crystal	symmetry	case	functional	result
Ag₃AsO₄	P4̄3n	temperature: 300, bands: hse06, doping: 20	Boltzmann transport at a constant relaxation time (r2SCAN's bands fitted to HSE06's, with spin-orbit coupling)	Seebeck coefficient with 10²⁰ electrons per cm³ at 300 K from the bands alone -47 μV/K; conductivity mass with 10²⁰ electrons per cm³ at 300 K 0.36 mₑ; complexity factor with 10²⁰ electrons per cm³ at 300 K 0.9; peak power factor with electrons at 300 K for 10 fs 2.3 μW/(cm K²); peak power factor with electrons at 300 K for 10 fs along the best axis 2.3 μW/(cm K²); ratio of the best axis's peak power factor with electrons at 300 K to the worst axis's at that doping 1.0
SrSn₂Sb₂	R3̄m	temperature: 300, doping: 20	a constant relaxation time in r2SCAN with spin-orbit coupling	Seebeck coefficient with 10²⁰ electrons per cm³ at 300 K from the bands alone -121 μV/K; Seebeck coefficient with 10²⁰ holes per cm³ at 300 K from the bands alone 52 μV/K
RaBa₂Sb₂	P3̄m1	temperature: 300, doping: 20	a constant relaxation time in r2SCAN with spin-orbit coupling	Seebeck coefficient with 10²⁰ electrons per cm³ at 300 K from the bands alone -85 μV/K; Seebeck coefficient with 10²⁰ holes per cm³ at 300 K from the bands alone 84 μV/K